Computed values

formula; system; method; remark; total electron-impact ionization cross section at 12 eV [Å²]; total electron-impact ionization cross section at 15 eV [Å²]; total electron-impact ionization cross section at 20 eV [Å²]; total electron-impact ionization cross section at 30 eV [Å²]; total electron-impact ionization cross section at 50 eV [Å²]; total electron-impact ionization cross section at 70 eV [Å²]
gaseous [ZnBr2]2; name: zinc dibromide dimer; binary-encounter-Bethe (BEB) theory on Hartree-Fock orbitals with an ωB97M-V threshold; not checked against measurements; 0.549; 3.37; 8.30; 14.2; 18.7; 19.4
gaseous TaHCl4; name: tetrachlorohydridotantalum; binary-encounter-Bethe (BEB) theory on Hartree-Fock orbitals with an ωB97M-V threshold; "not checked against measurements; Hartree-Fock's electronic state may differ from DFT's"; 0.142; 1.29; 5.36; 10.7; 15.0; 15.8
gaseous GeS2; name: germanium disulfide; binary-encounter-Bethe (BEB) theory on Hartree-Fock orbitals with an ωB97M-V threshold; not checked against measurements; 0.709; 2.62; 5.33; 8.43; 10.3; 10.3
gaseous InHBr2; name: dibromohydridoindium; binary-encounter-Bethe (BEB) theory on Hartree-Fock orbitals with an ωB97M-V threshold; not checked against measurements; 0.580; 2.69; 5.85; 9.35; 11.9; 12.2
gaseous SbOF; name: fluorooxoantimony; binary-encounter-Bethe (BEB) theory on Hartree-Fock orbitals with an ωB97M-V threshold; not checked against measurements; 0.124; 0.706; 1.86; 3.77; 5.49; 6.02
gaseous YHCl2; name: dichlorohydridoyttrium; binary-encounter-Bethe (BEB) theory on Hartree-Fock orbitals with an ωB97M-V threshold; "not checked against measurements; Hartree-Fock's electronic state may differ from DFT's"; 0.301; 1.97; 4.90; 8.20; 10.6; 10.9
gaseous SiF(OMe); name: fluoro(methoxo)silicon; binary-encounter-Bethe (BEB) theory on Hartree-Fock orbitals with an ωB97M-V threshold; not checked against measurements; 0.283; 0.900; 2.21; 4.66; 6.91; 7.59
gaseous BH2(OMe); name: methoxyborane; binary-encounter-Bethe (BEB) theory on Hartree-Fock orbitals with an ωB97M-V threshold; not checked against measurements; 0.0623; 0.506; 1.75; 4.00; 6.00; 6.55